First-principles data

According to HSE06, CoPt3O6 [Cmmm] has a calculated Eg (direct) of 1.38 eV, a D_calc of 11.15 g/cc and an E_hull (compound itself excluded from the hull) of -38 meV atom⁻¹.